NiCo (001) (space group C2/m), 7.5-Å-thick slab
functional: PBEsol
average distance from each atom to its closest neighbor: 2.395 Å
separation of the film's two opposite outermost atomic planes: 5.851 Å
shortest interatomic distance: 2.382 Å

PtRh2Ir (11-20) (space group R-3m), 5.4-Å-thick slab
functional: r²SCAN
average distance from each atom to its closest neighbor: 2.564 Å
separation of the film's two opposite outermost atomic planes: 3.941 Å
shortest interatomic distance: 2.519 Å

ScCeSb (100) (space group I4/mmm), 8.8-Å-thick slab
functional: PBEsol
average distance from each atom to its closest neighbor: 3.059 Å
separation of the film's two opposite outermost atomic planes: 6.896 Å
shortest interatomic distance: 2.974 Å

RhZrGe (010) (space group Pnma), 6.0-Å-thick slab
functional: r²SCAN
average distance from each atom to its closest neighbor: 2.600 Å
separation of the film's two opposite outermost atomic planes: 4.529 Å
shortest interatomic distance: 2.502 Å

CuPdSc2 (110) (space group P4/mmm), 9.2-Å-thick slab
functional: r²SCAN
average distance from each atom to its closest neighbor: 2.668 Å
separation of the film's two opposite outermost atomic planes: 7.024 Å
shortest interatomic distance: 2.632 Å

Cu2PdY3Mg3 (10-10) (space group P-62m), 12.8-Å-thick slab
functional: r²SCAN
average distance from each atom to its closest neighbor: 2.798 Å
separation of the film's two opposite outermost atomic planes: 11.39 Å
shortest interatomic distance: 2.672 Å

Ti2Co2Pd (space group P4/mbm), (101) surface, 7.9 Å film
functional: r²SCAN
average distance from each atom to its closest neighbor: 2.392 Å
separation of the film's two opposite outermost atomic planes: 7.228 Å
shortest interatomic distance: 2.231 Å

Al4CuCoRu2 (110) (space group P4mm), 10.5-Å-thick slab
functional: PBEsol
average distance from each atom to its closest neighbor: 2.480 Å
separation of the film's two opposite outermost atomic planes: 8.619 Å
shortest interatomic distance: 2.319 Å

InTl4I5, film, in (010) orientation,, roughly 10 Å in thickness, outermost In sites occupied by Na
functional: PBEsol
average distance from each atom to its closest neighbor: 3.334 Å
out-of-plane distance between the outermost atoms: 6.815 Å
nearest-neighbour distance from a substitution site to the rest of the slab: 3.166 Å

Cu8Se (100) (space group I4/mmm), 15.6-Å-thick slab
functional: r²SCAN
average distance from each atom to its closest neighbor: 2.464 Å
separation of the film's two opposite outermost atomic planes: 15.65 Å
shortest interatomic distance: 2.364 Å

NiPdFeMn (11-20) (space group P3m1), 5.1-Å-thick slab
functional: PBEsol
average distance from each atom to its closest neighbor: 2.384 Å
separation of the film's two opposite outermost atomic planes: 4.353 Å
shortest interatomic distance: 2.220 Å

InBi3S6 (010) (space group P2_1/m), 8.0-Å-thick slab
functional: PBEsol
average distance from each atom to its closest neighbor: 2.518 Å
separation of the film's two opposite outermost atomic planes: 7.162 Å
shortest interatomic distance: 2.409 Å

Bi2AuY, film, in (101) orientation,, approximately 8 Å in thickness, {112}-oriented in the parent tetragonal frame, antimony in place of the outermost bismuth
functional: PBEsol
average distance from each atom to its closest neighbor: 2.939 Å
out-of-plane distance between the outermost atoms: 7.189 Å
nearest-neighbour distance from a substitution site to the rest of the slab: 2.738 Å

Ni4Sc5Mg (110) (space group P4/mmm), 4.5-Å-thick slab
functional: r²SCAN
average distance from each atom to its closest neighbor: 2.510 Å
separation of the film's two opposite outermost atomic planes: 2.344 Å
shortest interatomic distance: 2.429 Å

Ga4Sr3 (010) (space group Immm), 4.7-Å-thick slab
functional: r²SCAN
average distance from each atom to its closest neighbor: 2.761 Å
separation of the film's two opposite outermost atomic planes: 4.455 Å
shortest interatomic distance: 2.499 Å

Al2O3 (10-10) (space group P6_3/mmc), 10.5-Å-thick slab
functional: HSE06
average distance from each atom to its closest neighbor: 1.823 Å
separation of the film's two opposite outermost atomic planes: 9.452 Å
shortest interatomic distance: 1.694 Å

Zn3Hg2Se3Te2 (11-20) (space group R3m), 4.2-Å-thick slab
functional: r²SCAN
average distance from each atom to its closest neighbor: 2.488 Å
separation of the film's two opposite outermost atomic planes: 3.189 Å
shortest interatomic distance: 2.371 Å

SrZn3 (space group Pmmn), (100) surface, 6.4 Å film
functional: r²SCAN
average distance from each atom to its closest neighbor: 2.676 Å
separation of the film's two opposite outermost atomic planes: 5.388 Å
shortest interatomic distance: 2.519 Å

eta-Mn3N2 (101), 10.9-Å-thick slab
functional: r²SCAN
remark: not the ground state
average distance from each atom to its closest neighbor: 1.966 Å
separation of the film's two opposite outermost atomic planes: 10.22 Å
shortest interatomic distance: 1.899 Å

Ru3Sc4Si, film, in (110) orientation,, ≈9-Å-thick layer with the outermost Ru substituted by Ni, indices in the ordered crystal's lattice basis
functional: PBEsol
average distance from each atom to its closest neighbor: 2.603 Å
out-of-plane distance between the outermost atoms: 7.505 Å
nearest-neighbour distance from a substitution site to the rest of the slab: 2.478 Å

PtLi2F6 (100) (space group P4_2/mnm), 7.0-Å-thick slab
functional: PBEsol
average distance from each atom to its closest neighbor: 1.890 Å
separation of the film's two opposite outermost atomic planes: 6.647 Å
shortest interatomic distance: 1.730 Å

In2AlNAs2 (space group I-4m2), (100) surface, 4.0 Å film
functional: r²SCAN
average distance from each atom to its closest neighbor: 2.247 Å
separation of the film's two opposite outermost atomic planes: 4.463 Å
shortest interatomic distance: 2.060 Å

HgRbBr3 (110) (space group C2/m), 8.3-Å-thick slab
functional: HSE06
average distance from each atom to its closest neighbor: 2.777 Å
separation of the film's two opposite outermost atomic planes: 7.333 Å
shortest interatomic distance: 2.518 Å

TlYGeBr6 (11-20) (space group P312), 3.6-Å-thick slab
functional: HSE06
remark: doubtful: the cell's symmetry or starting geometry may have kept it from a lower structure
average distance from each atom to its closest neighbor: 2.637 Å
separation of the film's two opposite outermost atomic planes: 3.480 Å
shortest interatomic distance: 2.422 Å

Co2La2Mg3 (100) (space group C2/m), 5.0-Å-thick slab
functional: r²SCAN
average distance from each atom to its closest neighbor: 2.631 Å
separation of the film's two opposite outermost atomic planes: 3.346 Å
shortest interatomic distance: 2.207 Å

Cu2Y3Mg4, film, in (001) orientation,, ≈8-Å-thick layer with the outermost Y substituted by Sc, indices in the ordered crystal's lattice basis
functional: PBEsol
average distance from each atom to its closest neighbor: 2.750 Å
out-of-plane distance between the outermost atoms: 5.225 Å
nearest-neighbour distance from a substitution site to the rest of the slab: 2.555 Å

BiIn3Te4 (100) (space group I4/mmm), 9.4-Å-thick slab
functional: r²SCAN
average distance from each atom to its closest neighbor: 3.106 Å
separation of the film's two opposite outermost atomic planes: 6.306 Å
shortest interatomic distance: 3.029 Å

AuCsSe3 (001) (space group C2/c), 3.5-Å-thick slab
functional: HSE06
average distance from each atom to its closest neighbor: 2.658 Å
separation of the film's two opposite outermost atomic planes: 2.692 Å
shortest interatomic distance: 2.356 Å

Pt2CoO6 (11-20) (space group P-31m), 10.2-Å-thick slab
functional: r²SCAN
average distance from each atom to its closest neighbor: 1.945 Å
separation of the film's two opposite outermost atomic planes: 9.524 Å
shortest interatomic distance: 1.823 Å

Ni2Pt (001) (space group I4_1/amd), 5.5-Å-thick slab
functional: PBEsol
average distance from each atom to its closest neighbor: 2.491 Å
separation of the film's two opposite outermost atomic planes: 3.529 Å
shortest interatomic distance: 2.471 Å

IrSbAs, film, in (001) orientation,, ≈9-Å-thick layer with the outermost As substituted by Bi, indices in the ordered crystal's lattice basis
functional: PBEsol
average distance from each atom to its closest neighbor: 2.481 Å
out-of-plane distance between the outermost atoms: 8.045 Å
nearest-neighbour distance from a substitution site to the rest of the slab: 2.681 Å

WTaO4 (100) (space group Pmn2_1), 4.1-Å-thick slab
functional: r²SCAN
average distance from each atom to its closest neighbor: 1.947 Å
separation of the film's two opposite outermost atomic planes: 2.768 Å
shortest interatomic distance: 1.918 Å